First-principles data

crystal & symmetry & functional & remark & electron band mass [m_0] \\
\hline
ordered SiTe$_{0.5}$S$_{1.5}$ & C2 & TASK & - & 0.54 \\
AlGa$_4$N$_3$O$_3$ & Pmm2 & DFT-LDA & - & 0.27 \\
MgTiRhTl & F$\bar{4}$3m & GLLB-SC & - & 1.01 \\
AuInS$_2$ & R$\bar{3}$m & rMGGAC & doubtful & 0.34 \\
ordered Mg$_{0.5}$Hg$_{0.5}$S & R$\bar{3}$m & MGGAC & - & 0.46 \\
ordered Mg$_{0.2}$Zn$_{0.8}$Te & I$\bar{4}$ & DFT (PBEsol) & - & 0.10 \\
InGaAl6N8 & P3m1 & DFT (PBEsol) & - & 0.37 \\
Rb2LiZrOF5 & I4mm & DFT (PBEsol) & doubtful & 7.17 \\
Ba$_2$MgSeO$_6$ & Fm$\bar{3}$m & mTASK & - & 0.41 \\
PNbO$_4$ & Cmcm & DFT (PBEsol) & - & 0.68 \\
AlGeO$_3$ & P$\bar{3}$1m & optPBE-vdW & - & 0.40 \\
K2NaSbO4 & I-4 & DFT-LDA & doubtful: it relaxed to a cell whose proportions differ from the given one's by over 8% & 0.47 \\